Computed values

- aqueous cleavage of the Si-O bond of Si(OSi(OH)3)F2-OSi(OH)3 (a cluster model of SiO2) by OH⁻, 3 further explicit waters, etchant at 1 mol/L, associative path: ωB97M-V/SMD//B3LYP-D4 (remark: this method missed its lab check; the change with temperature is unreliable) maximum Gibbs energy rise from the reactants or any minimum to a later transition state at 80 °C 51.6 kJ mol⁻¹, common logarithm of the transition-state theory (TST) rate per bond per second in 1 molar etchant at 80 °C 5.2
- aqueous Si–O bond cleavage by H2O, assisted by H₃PO₄, in the low-k organosilicate model cluster Si(OSiH₃)(CH₃)₂-OSiH₃, 3 further explicit waters, etchant at 1 mol/L, direct path with no adduct: ωB97M-V/SMD//B3LYP-D4 (remark: this method missed its lab check; the change with temperature is unreliable) maximum Gibbs energy rise from the reactants or any minimum to a later transition state at 80 °C 113.9 kJ mol⁻¹, common logarithm of the transition-state theory (TST) rate per bond per second in 1 molar etchant at 80 °C -4.0, maximum Gibbs energy rise from the reactants or any minimum to a later transition state at 160 °C 130.1 kJ mol⁻¹, common logarithm of the transition-state theory (TST) rate per bond per second in 1 molar etchant at 160 °C -2.7
- the aqueous cleavage of the Si-N bond of Si(OH)3-N(SiH3)2 (a cluster model of silicon nitride) by HF with HCl, 3 further explicit waters, etchant at 1 mol/L, its parts already together, associative path: ωB97M-V/SMD//B3LYP-D4 (remark: this method missed its lab check; the change with temperature is unreliable; ωB97M-V's Si-N barriers are far below those from measured etch rates) maximum Gibbs energy rise from the reactants or any minimum to a later transition state at 80 °C 61.0 kJ mol⁻¹, log10 of the Eyring rate constant per bond (s⁻¹) at 80 °C and 1 M preassociated etchant 3.8
- OH⁻-induced rupture of the Si–C bond of Si(OH)F₂-CH₂SiH₃ (a molecular model of SiC or SiCO) in aqueous media, 3 further explicit waters, etchant at 1 mol/L, associative path: ωB97M-V/SMD//B3LYP-D4 (remark: this method missed its lab check; the change with temperature is unreliable) maximum Gibbs energy rise from the reactants or any minimum to a later transition state at 80 °C 127.4 kJ mol⁻¹, common logarithm of the transition-state theory (TST) rate per bond per second in 1 molar etchant at 80 °C -6.0
- Si(NH₂)₂(OH)-NHSiH₃ + NH₃ reaction in water (Si–N bond breaking, silicon nitride cluster model), 3 further explicit waters, etchant at 1 mol/L, associative path: ωB97M-V/SMD//B3LYP-D4 (remark: this method missed its lab check; the change with temperature is unreliable; ωB97M-V's Si-N barriers are far below those from measured etch rates) maximum Gibbs energy rise from the reactants or any minimum to a later transition state at 80 °C 104.2 kJ mol⁻¹, common logarithm of the transition-state theory (TST) rate per bond per second in 1 molar etchant at 80 °C -2.5
- the aqueous cleavage of the Ge-Ge bond of GeH(OH)2-GeH3 (a cluster model of germanium) by HF, 3 further explicit waters, etchant at 1 mol/L, associative path: ωB97M-V/SMD//B3LYP-D4 (remark: this method missed its lab check; the change with temperature is unreliable; ωB97M-V's barriers for Ge and SiGe are far above those from measured etch rates) maximum Gibbs energy rise from the reactants or any minimum to a later transition state at 80 °C 152.1 kJ mol⁻¹, common logarithm of the transition-state theory (TST) rate per bond per second in 1 molar etchant at 80 °C -9.6
- Si(OH)₃–NHCH₃ + H2O (aqueous Si–N cleavage, SiCN cluster model), 3 further explicit waters, in pure water, associative path: ωB97M-V/SMD//B3LYP-D4 (remark: this method missed its lab check; the change with temperature is unreliable; ωB97M-V's Si-N barriers are far below those from measured etch rates) maximum Gibbs energy rise from the reactants or any minimum to a later transition state at 80 °C 62.3 kJ mol⁻¹, log10 of the reaction rate per bond in 1/s from the Eyring equation for pure water at 80 °C 3.7, maximum Gibbs energy rise from the reactants or any minimum to a later transition state at 160 °C 78.0 kJ mol⁻¹, log10 of the reaction rate per bond in 1/s from the Eyring equation for pure water at 160 °C 3.6
- water attack on the SiN_x model cluster Si(OH)₃-NHSiF₃ in the aqueous phase with rupture of the Si–N bond, 3 further explicit waters, in pure water, associative path: ωB97M-V/SMD//B3LYP-D4 (remark: this method missed its lab check; the change with temperature is unreliable; ωB97M-V's Si-N barriers are far below those from measured etch rates) maximum Gibbs energy rise from the reactants or any minimum to a later transition state at 80 °C 97.9 kJ mol⁻¹, log10 of the reaction rate per bond in 1/s from the Eyring equation for pure water at 80 °C -1.6, maximum Gibbs energy rise from the reactants or any minimum to a later transition state at 160 °C 114.4 kJ mol⁻¹, log10 of the reaction rate per bond in 1/s from the Eyring equation for pure water at 160 °C -0.8
- the aqueous oxidation of the Si-Si bond of SiHF-Si on an edge of a ten-atom cage cut from silicon and capped with H, as on a (100) face (a cluster model of silicon) by HO2⁻, 3 further explicit waters, etchant at 1 mol/L, multistep oxidation: ωB97M-V/SMD//B3LYP-D4 (remark: this method missed its lab check; the change with temperature is unreliable) maximum Gibbs energy rise from the reactants or any minimum to a later transition state at 80 °C 31.6 kJ mol⁻¹, common logarithm of the transition-state theory (TST) rate per bond per second in 1 molar etchant at 80 °C 8.2
- Si(SiH₃)₂F-H + H₂O₂ reaction (aqueous Si-H oxidation, cluster model of Si), 3 further explicit waters, etchant at 1 mol/L, multistep oxidation: ωB97M-V/SMD//B3LYP-D4 (remark: this method missed its lab check; the change with temperature is unreliable) maximum Gibbs energy rise from the reactants or any minimum to a later transition state at 80 °C 115.0 kJ mol⁻¹, common logarithm of the transition-state theory (TST) rate per bond per second in 1 molar etchant at 80 °C -4.1
- aqueous cleavage of the Si-Cl bond of Si(SiH3)3-Cl (a cluster model of silicon after a halogen's etch) by water (helped by F⁻), 3 further explicit waters, etchant at 1 mol/L, direct path with no adduct: ωB97M-V/SMD//B3LYP-D4 (remark: this method missed its lab check; the change with temperature is unreliable; rough, as its top isn't a saddle) Gibbs free energy of activation ΔG‡ at 80 °C for the greatest climb from the reactants or any previously reached minimum (whether or not on the path) 63.3 kJ mol⁻¹, common logarithm of the transition-state theory (TST) rate per bond per second in 1 molar etchant at 80 °C 3.5
- the aqueous cleavage of the Si-H bond of Si(GeH3)(OH)2-H (a cluster model of SiGe) by water, 3 further explicit waters, in pure water, associative path: ωB97M-V/SMD//B3LYP-D4 (remark: this method missed its lab check; the change with temperature is unreliable) maximum Gibbs energy rise from the reactants or any minimum to a later transition state at 80 °C 110.3 kJ mol⁻¹, log10 of the reaction rate per bond in 1/s from the Eyring equation for pure water at 80 °C -3.5, maximum Gibbs energy rise from the reactants or any minimum to a later transition state at 160 °C 124.5 kJ mol⁻¹, log10 of the reaction rate per bond in 1/s from the Eyring equation for pure water at 160 °C -2.1
- reaction of the SiO₂ model cluster Si(OH)₂F-OSiH₃ with OH⁻ and N(CH₃)₄⁺ in water that breaks the Si–O bond, 3 further explicit waters, etchant at 1 mol/L, its parts already together, associative path: ωB97M-V/SMD//B3LYP-D4 (remark: this method missed its lab check; the change with temperature is unreliable) maximum Gibbs energy rise from the reactants or any minimum to a later transition state at 80 °C 54.5 kJ mol⁻¹, log10 of the Eyring rate constant per bond (s⁻¹) at 80 °C and 1 M preassociated etchant 4.8
- H₂SO₄-aided reaction of Si(NH₂)₃-NH₂ (SiN cluster model) with liquid water to break the Si-N bond, 3 further explicit waters, etchant at 1 mol/L, its parts already together, associative path: ωB97M-V/SMD//B3LYP-D4 (remark: this method missed its lab check; the change with temperature is unreliable; ωB97M-V's Si-N barriers are far below those from measured etch rates) Gibbs free energy of activation ΔG‡ at 80 °C for the greatest climb from the reactants or any previously reached minimum (whether or not on the path) 46.6 kJ mol⁻¹, log10 of the Eyring rate constant per bond (s⁻¹) at 80 °C and 1 M preassociated etchant 6.0, Gibbs free energy of activation ΔG‡ at 160 °C for the greatest climb from the reactants or any previously reached minimum (whether or not on the path) 45.7 kJ mol⁻¹, log10 of the Eyring rate constant per bond (s⁻¹) at 160 °C and 1 M preassociated etchant 7.4
- aqueous Ge–Ge hydrolysis of the germanium model cluster Ge(GeH₃)₂F–GeH₃, 3 further explicit waters, in pure water, direct path with no adduct: ωB97M-V/SMD//B3LYP-D4 (remark: this method missed its lab check; the change with temperature is unreliable; a lower path may exist; ωB97M-V's barriers for Ge and SiGe are far above those from measured etch rates) maximum Gibbs energy rise from the reactants or any minimum to a later transition state at 80 °C 160.0 kJ mol⁻¹, log10 of the reaction rate per bond in 1/s from the Eyring equation for pure water at 80 °C -10.8, maximum Gibbs energy rise from the reactants or any minimum to a later transition state at 160 °C 172.5 kJ mol⁻¹, log10 of the reaction rate per bond in 1/s from the Eyring equation for pure water at 160 °C -7.8
- Si(NHSiH₃)₂(NH₂)-NHSiH₃ + H₃PO₄ reaction in water (Si–N bond breaking, silicon nitride cluster model), 3 further explicit waters, etchant at 1 mol/L, associative path: ωB97M-V/SMD//B3LYP-D4 (remark: this method missed its lab check; the change with temperature is unreliable; ωB97M-V's Si-N barriers are far below those from measured etch rates) maximum Gibbs energy rise from the reactants or any minimum to a later transition state at 80 °C 32.0 kJ mol⁻¹, common logarithm of the transition-state theory (TST) rate per bond per second in 1 molar etchant at 80 °C 8.1, maximum Gibbs energy rise from the reactants or any minimum to a later transition state at 160 °C 50.1 kJ mol⁻¹, common logarithm of the transition-state theory (TST) rate per bond per second in 1 molar etchant at 160 °C 6.9